Calculated properties

[WC] LaZn2GeC [#63], +1.6% biaxial strain parallel to (001), zero out-of-plane strain: density of states within about 0.2 eV of the Fermi energy = 0.420 states/eV per atom
[LDA] SnZr2Te3Se3 [#156]: density of states within about 0.2 eV of the Fermi energy = 0.274 states/eV per atom